DFT results

r²SCAN run on GaZr2(110) surface (I4/mcm, #140), top layer 2 Zr, then Zr finished: work function φ = 3.35 eV
r2SCAN+U+rVV10 run on Mo6NaCl13(01-1) surface (P-1, #2), top layer Na (out of NaCl), then Cl (out of NaCl) and Cl finished: direction-averaged surface stress (tensile positive) = -0.1 N/m
r²SCAN run on SnMn(0001) surface (P6/mmm, #191), top layer 2 Sn, then Mn3Sn finished: work function φ = 4.65 eV
r²SCAN run on EuPt2 (Fd-3m), (110) surface, ending in half a plane of Pt over EuPt finished: work function φ = 3.85 eV
r²SCAN run on MgCaBa4(100) surface (P4/mmm, #123), top layer Ba2Ca, then Ba2Mg finished: work function φ = 2.60 eV
r²SCAN run on Ir5Sn7 (I4mm), (110) surface, ending in IrSn3 over 2 Ir finished: work function φ = 4.21 eV
HSE run on β-magnesium pyrovanadate(001) surface, top layer O, then O, Mg and V, from the bulk band edges finished: ionization potential (IP) = 8.28 eV
r²SCAN run on Nb3CaO8(100) surface (Cm, #8), top layer half a layer of Ca, then O finished: average surface energy = 0.99 J/m², mean tensile surface stress τ (in-plane average) = 2.6 N/m
r²SCAN run on baddeleyite (zirconium(IV) oxide), Ti on the Zr site (TiZr) finished: (0/+) defect level above the top of the valence band = -0.24 eV, (-/0) defect level above the top of the valence band = 3.35 eV, (2-/-) defect level above the top of the valence band = 4.25 eV
HSE run on BaPr2Sc2O7 (P42/mnm), Sc vacancy (remark: further charges may be stable; 4f levels left out) finished: (3-/-) defect level above the top of the valence band = 1.36 eV, (3-/-) defect level below the bottom of the conduction band = 3.82 eV
r2SCAN with HSE06 band edges run on wurtzite-derived Mg2SbN3, N self-interstitial (N_i) (remark: further charges may be stable) finished: (2+/3+) defect level above the top of the valence band = 0.62 eV, (2+/3+) defect level below the bottom of the conduction band = 2.08 eV, (+/2+) defect level above the top of the valence band = 0.73 eV, (+/2+) defect level below the bottom of the conduction band = 1.97 eV, (-/0) defect level above the top of the valence band = 2.43 eV, (-/0) defect level below the bottom of the conduction band = 0.27 eV
r2SCAN with HSE06 band edges run on Ga2Ca5As6 (Pbam, #55), Se on the As site (SeAs), 4h position, fractional coordinates 0.16, 0.1, 0.5, optimal growth conditions for forming this defect finished: E_f(q = +1, EF = E_VBM) = 0.59 eV, E_f(q = 0, EF = E_VBM) = 1.12 eV, E_f(q = -1, EF = E_VBM) = 1.64 eV